First-principles data

| Formula | Space group | System | Functional | Remark | Result |
|---|---|---|---|---|---|
| BaPbNb2O6 | P4/mmm | - | DFT-PBEsol | - | E_f -2.51 eV atom⁻¹ |
| KLaNbRuO6 | F-43m | -3% uniaxial strain along [111] | DFT-PBEsol | - | cell volume per atom 12.2 Å3/atom |
| ScPb2TaO6 | Pmm2 | - | DFT-r2SCAN | doubtful | m_h* (harmonic average over directions) 0.568 m_0 |
| CuGeSb2S5 | P3m1 | +1% biaxial strain in the (0001) plane | DFT (LDA) | - | DOS within ~0.2 eV of E_F 0.471 states/eV per atom; E_strained − E_unstrained 1.484 meV per atom; half-trace of the in-plane stress tensor (compression negative) 1.165 GPa |